DFT results

When ScCu2GaO4 (P-3m1) (at 12 GPa) is calculated with DFT (PBEsol) (remark: without LO-TO splitting), the highest phonon wavenumber at q = 0 (without LO–TO splitting) is 806 cm-1. When W2Pt (Fm-3m, cubic) is calculated with r2SCAN+rVV10, the E_form is 1.0 eV per atom. When Mo2S3Se (P21/m, monoclinic) (+2.4% biaxial strain parallel to (001)) is calculated with DFT-LDA, the strain energy E_s is 17.29 meV/atom and the mean biaxial stress (tension positive) is 6.305 GPa. We ran DFT (PBEsol) on PbSn4Te5 (I4/mmm, tetragonal) (+1% axial strain in the [100] direction) and found that its calculated energy gap is 0.0 eV. When W2Mo2Se5Te3 (P3m1, trigonal) (+3.6% shear, axes [11-20] and [1-100]) is calculated with PBE+D3(BJ) (remark: doubtful: the gap is so narrow that the bands may be inverted), the electron effective mass m* is 0.66 m₀. When DyLaRu6C4 (P6/mmm, hexagonal) (+2.4% biaxial strain parallel to (11-20)) is calculated with DFT (PBE), the out-of-plane strain normal to (11-20) is -1.538 %. When K3Cd2Cl7 (I4/mmm, tetragonal) is calculated with PET-OMat-S (machine-learned potential), the atomic volume is 30 A^3/atom. When Sc2GaAlN4 (Imm2) is calculated with DFT (PBEsol), the E_form is -1.3 eV per atom. We ran GFN1-xTB (tight binding) on Si5C3Ge2 (Cm, monoclinic) (+1.2% axial strain in the [001] direction) (remark: doubtful: this method may have relaxed the cell to another structure than the given one) and found that its atomic volume is 15 A^3/atom. When ZrTiSiGe (Pm, monoclinic) is calculated with LAK, the atomic volume is 17 A^3/atom. We ran DFT-LDA on BeZn2 (Amm2, orthorhombic) and found that its E_form is 0.1 eV per atom. We ran revPBE on Re3MoO12 (Im-3m, cubic) (remark: doubtful) and found that its density of states within about 0.4 eV of the Fermi energy is 0.200 states/eV per atom. When Bi2TeSe (P3m1) is calculated with DFT-LDA (remark: doubtful: it includes the strain energy of another functional's geometry), the E_form is -0.2 eV per atom. When ScSb3Se3Te3 (Cm) is calculated with DFT-LDA (remark: doubtful: it includes the strain energy of another functional's geometry), the E_form is -0.4 eV per atom. We ran optB86b-vdW on FeGeSi (Cmmm, orthorhombic) and found that its density of states within about 0.4 eV of the Fermi energy is 0.530 states/eV per atom, its degree of spin polarisation around E_F is -30.09 % and its maximum spin magnetic moment on a single atom is 1.047 μ_B. When β-germanium nitride (P63/m, hexagonal) (+1% axial strain in the [0001] direction) is calculated with HSE06@PBE, the calculated energy gap is 3.2 eV.